DFT results

Calculations on SrCr2O5 (P21/m) with HISS (remark: doubtful) yield a harmonic mean of the directional hole effective masses of 2.143 m0.
Calculations on RbNa2MnO4 (I-4) with rMS-RPBEl (remark: doubtful) yield a harmonic mean of the directional hole effective masses of 4.635 m0.
Calculations on Y2S2Te (P-3m1) with mTASK yield a harmonic mean of the directional hole effective masses of 0.437 m0.
With PBEsol, we obtain for KNaPH (P3m1) (-1.5% uniaxial strain along [11-20]) a harmonic mean of the directional hole effective masses of 1.019 m0, a strain energy of 0.760 meV atom⁻¹ and a uniaxial stress (+ tensile, − compressive) of -0.598 GPa.
Calculations on BaPbCl4 (P4/mmm) with LDA yield a harmonic mean of the directional hole effective masses of 1.281 m0, a Voigt–Reuss–Hill shear modulus of 13.81 GPa, a VRH-averaged elastic modulus E of 38.00 GPa, an elastic stiffness constant C11 of 69.43 GPa and an elastic stiffness constant C12 of 45.05 GPa.
Calculations on Pb2Sn2SSe3 (P4mm) with r2SCAN (remark: doubtful: the gap is so narrow that the bands may be inverted) yield a harmonic mean of the directional hole effective masses of 0.349 m0.
With LDA, we obtain for Ir4Bi4TeS3 (R3) a harmonic mean of the directional hole effective masses of 0.333 m0.
Calculations on Cs2CuAuC4 (P4/mmm) with BEEF-vdW (remark: doubtful) yield a harmonic mean of the directional hole effective masses of 0.955 m0.